First-principles data

Q: What does PET-OMAD-S (machine-learned potential) give for the Ni-Pt-Ag-Cu compound NiPtAg2Cu4 (space group P4/mmm) (biaxially strained by -2.4% in the (001) plane)?
A: The total energy per atom referenced to zero strain is 2.858 meV per atom and the mean biaxial stress (tension positive) is -1.128 GPa.

Task: estimate the rev-vdW-DF2 result for WHfSTe3 (space group P-3m1).
Answer: computed band gap 0.00 eV

Task: estimate the PBEsol result for ordered Sn0.375Ge0.375Si0.25 (space group Pmm2) (remark: doubtful).
Answer: Debye temperature Θ_D from the average sound velocity 291.1 K

Q: What does r2SCAN give for MgNiGeO4 (space group Imma)?
A: The largest local spin magnetic moment μ_spin is 1.660 μB.